SiIN(CH3)2(ads) → SiN(CH3)2(ads) + I(ads) on Si-terminated Mo3Si(110) was studied in harmonic transition-state theory on RPBE//rev-vdW-DF2, where its log10 of the rate constant of the forward reaction in s⁻¹ at 200 °C equals 12.9, its log10 of the rate constant of the forward reaction in s⁻¹ at 300 °C equals 13.1, its log10 of the rate constant of the forward reaction in s⁻¹ at 400 °C equals 13.1 and its lg(k_rev/s⁻¹) at 300 °C, site-normalised, unit coverages equals 13.0.
Within HSE06 on r2SCAN geometries, an O atom (bonded to 1 In, 1 Ga and 2 Zn; 3.93 Å from the defect) at an O vacancy holding one H (charge -1; as H on metal; the missing O was bonded to 3 In and 1 Zn; nearest metals In at 2.1 Å, Zn at 2.3 Å, In at 2.5 Å, In at 2.8 Å and Ga at 3.0 Å) in InGaZnO4 (amorphous) (remark: such values missed their lab check; a learned potential made the glass; it may ionize in a larger cell; metals trap two of the electrons, and in HSE06 such forms are almost never as stable as charge +1; includes a lasting rearrangement of the glass) is found to have an electric quadrupole coupling constant C_Q of the O-17 nucleus of -2.38 MHz.
Within harmonic transition-state theory on RPBE//rev-vdW-DF2, CH2OH(ads) → CHOH(ads) + H(ads) on Si-terminated TaSi2(10-12) is found to have a log10 of the rate constant of the forward reaction in s⁻¹ at 200 °C of 3.2, a log10 of the rate constant of the forward reaction in s⁻¹ at 300 °C of 5.0 and a log10 of the rate constant of the forward reaction in s⁻¹ at 400 °C of 6.3.
Within r2SCAN+rVV10, Mg/Hf co-substituted wurtzite GaN with cation-site fractions of 12.5% Mg and 12.5% Hf (stress-free, one quasi-random Ga36Mg6Hf6N48 cell, single domain) (remark: not checked against measurements) is found to have an elastic modulus C11 of 305 GPa, an elastic modulus C12 of 135 GPa, an elastic modulus C13 of 112 GPa, an elastic modulus C33 of 275 GPa and an elastic modulus C44 of 83 GPa.